Calculations on Zr₄Sb₂O₁₃ (P1) with DFT-r2SCAN yield a density of 6.01 g/cm³, an energy above competing phases of 33 meV/atom and a cohesive energy of 6.26 eV/atom.